Simulation summary

[DFT-r2SCAN] a-InGaO (In:Ga = 1:2), Ga atom (bonded to 6 O; 3.60 Å from the defect) at interstitial H (charge +1; as a hydroxyl; nearest metals Ga at 2.4 Å, In at 2.5 Å, Ga at 2.6 Å, In at 2.7 Å and Ga at 2.8 Å) (remark: such values missed their lab check; a learned potential made the glass): ⁷¹Ga quadrupolar coupling constant C_Q = -25.8 MHz, ηQ = 0.08
[LAK on r2SCAN geometries] amorphous In-Ga-Zn oxide (In:Ga:Zn = 3:1:2), Ga atom (bonded to 4 O; 2.71 Å from the defect) at interstitial H (charge -1; as a hydroxyl; nearest metals In at 2.6 Å, In at 2.6 Å, Ga at 2.7 Å, Zn at 2.8 Å and In at 3.1 Å) (remark: such values missed their lab check; a learned potential made the glass; it may ionize in a larger cell; metals trap two of the electrons, and in HSE06 such forms are almost never as stable as charge +1): ⁷¹Ga quadrupolar coupling constant C_Q = -7.8 MHz
[HSE06 on r2SCAN geometries] a-GaZnO (Ga:Zn = 5:1), Ga atom (bonded to 5 O at 1.84 to 2.08 Å), pristine, quenched model 2 (remark: such values missed their lab check; a learned potential made the glass): ⁷¹Ga quadrupolar coupling constant C_Q = -25.2 MHz
[LAK on r2SCAN geometries] amorphous In-Ga oxide (In:Ga = 3:1), Ga atom (with a share of the trapped electrons; neighbours O at 1.84, 1.87 and 1.89 Å; nearest metal In at 2.83 Å; 1.77 Å from the defect) at an O vacancy (charge 0; the missing O was bonded to 2 In and 2 Ga; nearest metals Ga at 1.8 Å, In at 1.9 Å, Ga at 2.2 Å, In at 2.7 Å and Ga at 3.3 Å) (remark: such values missed their lab check; a learned potential made the glass; it may ionize in a larger cell): ⁷¹Ga quadrupolar coupling constant C_Q = 10.4 MHz, ηQ = 0.87
[LAK on r2SCAN geometries] a-InGaZnO4 (cooling rate 270 K/ps), Ga atom (bonded to 5 O; to 4 O without the defect; 2.42 Å from the defect) at an O vacancy holding one H (charge -1; as H on metal; the missing O was bonded to 2 In and 2 Ga; nearest metals Ga at 2.1 Å, In at 2.4 Å, Ga at 2.4 Å, In at 2.8 Å and In at 3.2 Å) (remark: such values missed their lab check; a learned potential made the glass; it may ionize in a larger cell; metals trap two of the electrons, and in HSE06 such forms are almost never as stable as charge +1; includes a lasting rearrangement of the glass): ⁷¹Ga quadrupolar coupling constant C_Q = 21.1 MHz
[HSE06 on r2SCAN geometries] a-InGaO (In:Ga = 1:1), Ga atom (bonded to 4 O at 1.83 to 1.91 Å), pristine, quenched model 1 (remark: such values missed their lab check; a learned potential made the glass): ⁷¹Ga quadrupolar coupling constant C_Q = 36.4 MHz
[LAK on r2SCAN geometries] a-InGaZnO (In:Ga:Zn = 1:2:1), Ga atom (bonded to 5 O; 3.79 Å from the defect) at an O vacancy (charge 0; the missing O was bonded to 1 In, 2 Ga and 1 Zn; nearest metals In at 1.4 Å, Ga at 1.8 Å, Zn at 2.5 Å, Ga at 2.5 Å and Ga at 3.5 Å) (remark: such values missed their lab check; a learned potential made the glass): ⁷¹Ga quadrupolar coupling constant C_Q = -10.1 MHz
[LAK on r2SCAN geometries] a-InGaZnO (In:Ga:Zn = 1:3:2), Ga atom (bonded to 4 O; 3.88 Å from the defect) at an O vacancy (charge +2; the missing O was bonded to 1 In, 1 Ga and 2 Zn; nearest metals In at 2.4 Å, Zn at 2.5 Å, Zn at 2.8 Å, Ga at 3.0 Å and Ga at 3.3 Å) (remark: such values missed their lab check; a learned potential made the glass): ⁷¹Ga quadrupolar coupling constant C_Q = 19.3 MHz
[HSE06 on r2SCAN geometries] a-InGaZnO (In:Ga:Zn = 3:1:1), Ga atom (bonded to 5 O; 3.97 Å from the defect) at interstitial H (charge -1; as a hydroxyl; nearest metals Zn at 2.3 Å, Zn at 2.5 Å, In at 2.5 Å, In at 2.8 Å and Ga at 3.0 Å) (remark: such values missed their lab check; a learned potential made the glass; metals trap two of the electrons, and in HSE06 such forms are almost never as stable as charge +1; includes a lasting rearrangement of the glass): ⁷¹Ga quadrupolar coupling constant C_Q = -18.1 MHz
[HSE06 on r2SCAN geometries] amorphous In-Ga oxide (In:Ga = 1:5), Ga atom (bonded to 4 O at 1.80 to 1.89 Å), defect-free, quenched sample 1 (remark: such values missed their lab check; a learned potential made the glass): ⁷¹Ga quadrupolar coupling constant C_Q = 20.8 MHz
[DFT-r2SCAN] a-InGaZnO (In:Ga:Zn = 3:2:1), Ga atom (bonded to 4 O; 3.65 Å from the defect) at an O vacancy holding two H (charge +2; as one H on metal and a hydroxyl; the missing O was bonded to 2 In, 1 Ga and 1 Zn; nearest metals Ga at 1.9 Å, Zn at 2.4 Å, In at 2.7 Å, In at 3.0 Å and In at 3.7 Å) (remark: such values missed their lab check; a learned potential made the glass): ⁷¹Ga quadrupolar coupling constant C_Q = -15.0 MHz, ηQ = 0.52
[DFT-r2SCAN] a-GaZnO (Ga:Zn = 2:1), Ga atom (bonded to 4 O at 1.80 to 1.90 Å), pristine, quenched model 1 (remark: such values missed their lab check; a learned potential made the glass): ⁷¹Ga quadrupolar coupling constant C_Q = -23.0 MHz, ηQ = 0.34
[r2SCAN with semicore states] a-InGaZnO (In:Ga:Zn = 1:1:2), Ga atom (bonded to 4 O at 1.83 to 1.90 Å) (the higher in coupling of 2 such), pristine, quenched model 5 (remark: such values missed their lab check; a learned potential made the glass; the sign means little, as η is near 1): ⁷¹Ga quadrupolar coupling constant C_Q = 12.0 MHz
[DFT-r2SCAN] Ga2O3 in the amorphous state, Ga atom (bonded to 4 O; 3.33 Å from the defect) at interstitial H (charge -1; as H on metal; nearest metals Ga at 1.5 Å, Ga at 1.9 Å, Ga at 2.9 Å, Ga at 3.2 Å and Ga at 3.3 Å) (remark: such values missed their lab check; a learned potential made the glass; usually not the lowest form at this charge): ⁷¹Ga quadrupolar coupling constant C_Q = 25.9 MHz, ηQ = 0.45
[HSE06 on r2SCAN geometries] a-InGaZnO (In:Ga:Zn = 1:4:1), Ga atom (bonded to 5 O; 3.72 Å from the defect) at an O vacancy (charge +2; the missing O was bonded to 1 In and 2 Ga; nearest metals In at 2.2 Å, Ga at 2.7 Å, Ga at 2.8 Å, In at 3.3 Å and Ga at 3.5 Å) (remark: such values missed their lab check; a learned potential made the glass): ⁷¹Ga quadrupolar coupling constant C_Q = -14.4 MHz
[DFT-r2SCAN] amorphous In-Ga-Zn oxide (In:Ga:Zn = 10:1:1), Ga atom (with a share of the trapped electrons; neighbours O at 1.84, 1.88 and 1.91 Å; nearest metal In at 2.86 Å; 1.61 Å from the defect) at an O vacancy holding one H (charge -1; as H on metal; the missing O was bonded to 3 In; nearest metals Ga at 1.6 Å, In at 2.1 Å, In at 2.1 Å, In at 2.2 Å and In at 3.9 Å) (remark: such values missed their lab check; a learned potential made the glass; it may ionize in a larger cell; metals trap two of the electrons, and in HSE06 such forms are almost never as stable as charge +1; the sign means little, as η is near 1): ⁷¹Ga quadrupolar coupling constant C_Q = -12.9 MHz, ηQ = 0.85
[LAK on r2SCAN geometries] amorphous In-Ga-Zn oxide (In:Ga:Zn = 2:2:1), Ga atom (bonded to 5 O at 1.88 to 2.10 Å), defect-free, quenched sample 2 (remark: such values missed their lab check; a learned potential made the glass): ⁷¹Ga quadrupolar coupling constant C_Q = 13.9 MHz
[HSE06 on r2SCAN geometries] a-InGaZnO (In:Ga:Zn = 2:1:1), Ga atom (bonded to 4 O at 1.83 to 1.88 Å), pristine, quenched model 2 (remark: such values missed their lab check; a learned potential made the glass): ⁷¹Ga quadrupolar coupling constant C_Q = 11.4 MHz
[DFT-r2SCAN] amorphous In-Ga-Zn oxide (In:Ga:Zn = 2:3:1), Ga atom (bonded to 5 O; to 4 O without the defect; 3.88 Å from the defect) at an O vacancy holding one H (charge -1; as H on metal; the missing O was bonded to 1 In, 2 Ga and 1 Zn; nearest metals Zn at 1.5 Å, Ga at 1.8 Å, Ga at 2.1 Å, Zn at 2.6 Å and In at 3.6 Å) (remark: such values missed their lab check; a learned potential made the glass; metals trap two of the electrons, and in HSE06 such forms are almost never as stable as charge +1): ⁷¹Ga quadrupolar coupling constant C_Q = -12.0 MHz, ηQ = 0.52
[LAK on r2SCAN geometries] a-InGaZnO (In:Ga:Zn = 1:3:6), Ga atom (with a share of the trapped electrons; neighbours O at 1.82, 1.90 and 1.92 Å; nearest metal Ga at 2.36 Å; 2.64 Å from the defect) at an O vacancy (charge 0; the missing O was bonded to 1 Ga and 3 Zn; nearest metals Zn at 2.1 Å, Zn at 2.1 Å, Zn at 2.5 Å, Ga at 2.6 Å and Ga at 3.1 Å) (remark: such values missed their lab check; a learned potential made the glass; the sign means little, as η is near 1): ⁷¹Ga quadrupolar coupling constant C_Q = -23.0 MHz, ηQ = 0.92
[HSE06 on r2SCAN geometries] a-GaZnO (Ga:Zn = 1:2), Ga atom (bonded to 4 O; 3.87 Å from the defect) at an O vacancy (charge +2; the missing O was bonded to 1 Ga and 2 Zn; nearest metals Zn at 2.5 Å, Zn at 2.5 Å, Ga at 2.9 Å, Ga at 3.1 Å and Ga at 3.4 Å) (remark: such values missed their lab check; a learned potential made the glass; includes a lasting rearrangement of the glass): ⁷¹Ga quadrupolar coupling constant C_Q = -23.0 MHz
[LAK on r2SCAN geometries] a-InGaZnO (In:Ga:Zn = 5:1:3), Ga atom (bonded to 5 O; 2.50 Å from the defect) at an O vacancy (charge +2; the missing O was bonded to 3 In and 1 Ga; nearest metals In at 2.3 Å, In at 2.3 Å, Ga at 2.5 Å, In at 2.6 Å and In at 3.4 Å) (remark: such values missed their lab check; a learned potential made the glass): ⁷¹Ga quadrupolar coupling constant C_Q = 18.6 MHz